Computed values

Q: What does r²SCAN+rVV10 give for GST124 (0001) [R-3m] grown on bismuth oxyselenide (103) [I4/mmm]?
A: The work of separation is 0.384 J m⁻², the shortest interfacial contact distance is 3.19 Å and the interface dipole potential step ΔV is -0.00583 eV.

Task: estimate the r²SCAN+rVV10 result for a bilayer with molybdenum disulfide on top of hafnium triselenide.
Answer: interface binding energy 17.3 meV Å⁻², interface spacing 3.47 Å and potential step due to the interface dipole 0.0961 eV

Q: What does r²SCAN+rVV10 give for P213 PtAl(111) on P63/mmc GaS(0001) (remark: this method failed a lab check: work of separation)?
A: The work of separation is 0.770 J m⁻².

Q: What does r²SCAN+rVV10 give for Bi2Se3O10 (100) [C2/c] grown on aluminum phosphide (100) [F-43m]?
A: The shortest interfacial contact distance is 1.61 Å and the interface dipole potential step ΔV is 0.267 eV.

Task: estimate the r²SCAN+rVV10 result for platinum ditelluride (0001) [P-3m1] grown on scandium fluoride (110) [Pm-3m].
Answer: shortest interfacial contact distance 3.10 Å and interface dipole potential step ΔV -0.485 eV

Task: estimate the r²SCAN+rVV10 with HSE06 band edges result for magnesium orthosilicate (100) with a copper (111) overlayer.
Answer: n-type SBH 3.62 eV

Task: estimate the r²SCAN+rVV10 result for tungsten (110) [Im-3m] grown on CdZnTe2 (100) [P-4m2] [zincblende (110)] (remark: this method failed a lab check: work of separation).
Answer: work of separation 1.86 J m⁻²

Q: What does a dielectric-dependent hybrid+SOC give for the strontium hafnate/Sr0.5Pb0.5HfO3 heterojunction, strained to KTa0.75Nb0.25O3 (001)?
A: The valence band offset of SrHfO3 with respect to Sr0.5Pb0.5HfO3 is -1.18 eV, the theoretical band gap of SrHfO3 is 6.31 eV and the theoretical band gap of Sr0.5Pb0.5HfO3 is 3.88 eV.

Q: What does r²SCAN+rVV10 give for SrMg2N2 (10-11) [P-3m1] grown on manganese sulfide (100) [Fm-3m]?
A: The work of separation is 1.01 J m⁻², the shortest interfacial contact distance is 2.03 Å and the interface dipole potential step ΔV is -1.39 eV.

Task: estimate the r²SCAN+rVV10 result for R-3c Zr3O(0001) on P63/mmc WS2(0001) (remark: this method failed a lab check: work of separation).
Answer: work of separation 2.39 J m⁻²

Q: What does r²SCAN+rVV10 give for C2/c SrAl4O7(110) on P63/mmc MoS2(0001)?
A: The work of separation is 0.440 J m⁻², the shortest interfacial contact distance is 2.51 Å and the interface dipole potential step ΔV is 0.0754 eV.

Task: estimate the r2SCAN result for a (013) slab of Mn4FeCo3 (Immm, orthorhombic).
Answer: surface energy 2.25 J m⁻²

Task: estimate the r2SCAN result for arsenic in silver at 550 K.
Answer: ΔG_seg at grain boundaries -0.214 eV, ΔE_seg (deepest site) -0.535 eV and solute misfit volume 1.90 Å^3

Q: What does r2SCAN give for Mg3Ru deposited on a-ZrO2 (remark: a learned potential made the glass)?
A: The vacuum work function of the separated metal slab is 3.39 eV.

Q: What does r²SCAN+rVV10 give for ruthenium (0001) [P63/mmc] grown on molybdenum disilicide (001) [I4/mmm]?
A: The work of separation is 4.84 J m⁻², the shortest interfacial contact distance is 2.31 Å and the CPD is 0.582 eV.

Task: estimate the r²SCAN+rVV10 result for Fm-3m TiN(100) on R-3m CaCN2(01-12) (remark: this method failed a lab check: work of separation).
Answer: work of separation 0.704 J m⁻²